HSE06 at r2SCAN's lattice gives the boron–scandium complex (B_Mg–Sc_Mg) in magnesium oxide (Fm-3m, No. 225) (charge +1, Cs symmetry) an interatomic distance d_B–O from the defect B, averaged over 3 adjacent O atoms of 1.532 angstrom.